Formula	Case	Theory	Calculated largest energy gap near the Fermi level [eV]	Calculated E_gap (HOMO-LUMO) [eV]
SnSb₂Te₄	bismuth substitutional on tin (Bi_Sn) in a sheet, +1% in-plane biaxial strain, 1 in 4 substituted	rVV10	0.445	0.000